Computed values

With HSE06 ΔSCF on r²SCAN geometries, we obtain for an In atom (neighbours O at 2.09, 2.10, 2.20 and 2.25 Å; H at 1.75 Å; nearest metal In at 3.18 Å; 1.75 Å from the defect) at an O vacancy holding one H (charge -1; as H on metal; the missing O was bonded to 4 In; nearest metals In at 1.6 Å, In at 2.0 Å, In at 2.3 Å, In at 2.7 Å and In at 3.8 Å) in In-Ga-Zn oxide (amorphous, 4:1:1 metal atomic ratio) (remark: not checked against measurements; a learned potential made the glass; it may ionize in a larger cell; metals trap two of the electrons, and in HSE06 such forms are almost never as stable as charge +1; without the cell's charged background, about 0.2 eV higher per unit of positive charge) a ΔBE(In 3d) relative to the In mean in the defect-free film of -0.04 eV.